Calculated properties

According to derived from G₀W₀@HSE06, alpha-ZnP2 in P43212 has a G0W0 correction to the HSE06 band gap of 0.29 eV.
According to DD-r²SCANH with spin-orbit coupling, SeI2 in P42/mnm has a minimum direct energy gap less the fundamental gap with the dielectric-dependent hybrid DD-r²SCANH of 0.21 eV.
At the r²SCAN+U level, Fe15O16 in P1 shows a bulk modulus B0 of 152 GPa.
According to DFT (r2SCAN), the (001) surface of Sr2O(CN2) in Pnma has a surface energy per unit area of 0.67 J/m2.
At the r²SCAN+rVV10 level, CuZr2S4 in Fd-3m shows an average discharge voltage to a 0.05 V cutoff vs. Li metal of 0.95 V, a lithium storage capacity with a lower cutoff voltage of 0.05 V of 573 mAh/g and a volume change on Li uptake down to 0.05 V of 72 %.
According to DFT (r2SCAN), TiAl3-type Ga3Ta has an energy released on N2 uptake of 3.77 eV per molecule and a first-step gravimetric N2 capacity of 3.6 %.
At the DFT (r2SCAN) level, FeW2B2 in Immm, No. 71 (remark: the magnetic order is undecided) shows a highest magnetic moment on any atom of 1.61 μ_B, a magnetization of 0.00 T, an unsigned degree of spin polarisation at EF of 0.00 % and an energy change from FM to the most stable non-FM ordering of -2 meV per magnetic atom.
At the PBEsol+DMFT at 600 K, paramagnetic level, trirutile Fe2LiF6 in P42nm, No. 102 (remark: probably too wide) shows a PM-phase electronic gap within DMFT of 5.5 eV.